DFT results

Task: estimate the r2SCAN+rVV10 result for the reaction P-O + CH3OH → P-OCH3 + H-O of one molecule with one P-O bond in BPSG with an atomic ratio B:P:Si = 3:2:14 (modeled as Si28B6P4O75) (at one 1.57 Å bond picked for a low product, with the attacked P bonded to 4 O, and the leaving O to 1 P and 1 Si at an angle of 151° to the bond) (remark: this method missed its lab check on reaction energies; the glass is a bond-switching model).
Answer: free energy of reaction (each gas at 1 bar, 25 °C) -0.20 eV, free energy of reaction (each gas at 1 bar, 400 °C) 0.51 eV and free energy of reaction (each gas at 1 bar, 900 °C) 1.40 eV

Task: estimate the r2SCAN+rVV10 result for the reaction S-S + NH3 → S-NH2 + H-S of one molecule with one S-S bond in a-GeS2 (at one 2.06 Å bond picked as typical, with the attacked S bonded to 2 S, and the leaving S to 1 S and 1 Ge at an angle of 96° to the bond) (remark: this method missed its lab check on reaction energies; a learned potential made the glass).
Answer: free energy of reaction (each gas at 1 bar, 25 °C) 0.64 eV, free energy of reaction (each gas at 1 bar, 400 °C) 1.21 eV and free energy of reaction (each gas at 1 bar, 900 °C) 1.93 eV

Q: What does r2SCAN+rVV10 give for the reaction Hf-N + H2 → Hf-H + H-N of one molecule with one Hf-N bond in a-Hf2Si2O5N2 (at one 2.22 Å bond picked as typical, with the attacked Hf bonded to 3 O and 4 N, and the leaving N to 4 Hf at angles of 94°, 112° and 113° to the bond) (remark: this method missed its lab check on reaction energies; a learned potential made the glass; other bonds change too; the search is unsure in glasses with a metal; the attacked bond doesn't fully break; includes a lasting rearrangement of the glass)?
A: The free energy of reaction (each gas at 1 bar, 25 °C) is 1.99 eV, the free energy of reaction (each gas at 1 bar, 400 °C) is 2.50 eV and the free energy of reaction (each gas at 1 bar, 900 °C) is 3.17 eV.

Task: estimate the r2SCAN+rVV10 result for the reaction La-O + HCl → La-Cl + H-O of one molecule with one La-O bond in a-La2Hf2O7 (at one 2.55 Å bond picked as typical, with the attacked La bonded to 8 O, and the leaving O to 2 Hf and 2 La at angles of 95°, 99° and 129° to the bond) (remark: this method missed its lab check on reaction energies; a learned potential made the glass; other bonds change too; the search is unsure in glasses with a metal; the molecule falls apart with no barrier; the attacked bond doesn't fully break).
Answer: free energy of reaction (each gas at 1 bar, 25 °C) -0.51 eV, free energy of reaction (each gas at 1 bar, 400 °C) 0.05 eV and free energy of reaction (each gas at 1 bar, 900 °C) 0.77 eV

Q: What does r2SCAN+rVV10 give for the reaction Zr-O + CH3OH → Zr-OCH3 + H-O of one molecule with one Zr-O bond in a-ZrO2 (at one 2.01 Å bond picked for a low transition state, with the attacked Zr bonded to 7 O, and the leaving O to 2 Zr at an angle of 150° to the bond) (remark: this method missed its lab check on reaction energies; a learned potential made the glass; other bonds change too; the search is unsure in glasses with a metal; the molecule falls apart with no barrier; includes a lasting rearrangement of the glass)?
A: The free energy of reaction (each gas at 1 bar, 25 °C) is 0.44 eV, the free energy of reaction (each gas at 1 bar, 400 °C) is 1.22 eV and the free energy of reaction (each gas at 1 bar, 900 °C) is 2.20 eV.

Task: estimate the r2SCAN+rVV10 result for the reaction Ge-Se + H2S → Ge-SH + H-Se of one molecule with one Ge-Se bond in a-GeSe2 (at one 2.36 Å bond picked as typical, with the attacked Ge bonded to 4 Se, and the leaving Se to 2 Ge at an angle of 102° to the bond) (remark: this method missed its lab check on reaction energies; a learned potential made the glass).
Answer: free energy of reaction (each gas at 1 bar, 25 °C) 1.09 eV, free energy of reaction (each gas at 1 bar, 400 °C) 1.68 eV and free energy of reaction (each gas at 1 bar, 900 °C) 2.42 eV

Q: What does r2SCAN+rVV10 give for the reaction Si-N + H2S → Si-SH + H-N of one molecule with one Si-N bond in a-Si2N2O (at one 1.72 Å bond picked for a low transition state, with the attacked Si bonded to 1 O and 3 N, and the leaving N to 3 Si at angles of 87° and 122° to the bond) (remark: this method missed its lab check on reaction energies; a learned potential made the glass; the attacked bond doesn't fully break)?
A: The free energy of reaction (each gas at 1 bar, 25 °C) is 1.42 eV, the free energy of reaction (each gas at 1 bar, 400 °C) is 2.07 eV and the free energy of reaction (each gas at 1 bar, 900 °C) is 2.90 eV.